DFT results

amorphous In-Ga oxide (In:Ga = 1:1), O atom (neighbours Ga at 1.85 Å (which has 4 O), In at 2.10 Å (5 O), In at 2.18 Å (6 O); 3.98 Å from the defect) at an O vacancy (charge +2; the missing O was bonded to 3 Ga; nearest metals Ga at 2.0 Å, Ga at 2.2 Å, Ga at 2.3 Å, Ga at 3.2 Å and In at 3.5 Å), 1 eV broadening, energy scale calibrated to ZnO's measured peak
functional: r2SCAN with a full core hole
remark: not checked against measurements; a learned potential made the glass
cross section at the 1st of 3 maxima in the O K-edge NEXAFS spectrum: 0.96 Mb
cross section at the 2nd of 3 maxima in the O K-edge NEXAFS: 0.88 Mb
O K-edge NEXAFS cross section at the 3rd of 3 maxima: 0.45 Mb

non-crystalline In–Ga–Zn oxide with [In]:[Ga]:[Zn] = 5:1:3, Zn atom (bonded to 4 O; 3.25 Å from the defect) at an O vacancy (charge +2; the missing O was bonded to 2 In and 1 Ga; nearest metals In at 1.4 Å, In at 2.5 Å, Zn at 2.9 Å, Ga at 3.0 Å and Zn at 3.3 Å)
functional: r²SCAN
remark: such values missed their lab check; a learned potential made the glass; includes a lasting rearrangement of the glass
C_Q (e²qQ/h) of ⁶⁷Zn: 20.7 MHz
quadrupole asymmetry parameter η: 0.55